First-principles data

[PET-OMAD-S (machine-learned potential)] Ti4IrRh (P4/mmm): polycrystalline shear modulus in the Voigt-Reuss-Hill approximation = 74.56 GPa, Young's modulus (Voigt–Reuss–Hill average) = 194.4 GPa, elastic stiffness constant C11 = 233.8 GPa, elastic stiffness constant C12 = 149.9 GPa, elastic stiffness constant C13 = 121.1 GPa, elastic stiffness constant C33 = 236.7 GPa
[HSE06] RbZnInAs2 (C2/m, no. 12): ΔHf = -0.4 eV per atom
[r2SCAN+rVV10] AgCd2GaSe4 (I-42m, no. 121): mean atomic volume = 26 Å³ per atom
[HSE06] NiV2Se4(010) (C2/m, no. 12), slab thickness = 6.7 Å: average DOS within approximately ±0.2 eV of the Fermi level = 0.226 states/eV per atom